{"compound": "Zr2CuAl8", "space_group": "P4/mmm", "method": "DFT-PBEsol", "bulk modulus B_0 [GPa]": 105}
{"compound": "Mg3S4", "space_group": "P-3m1", "method": "DFT-r2SCAN", "bulk modulus B_0 [GPa]": 72}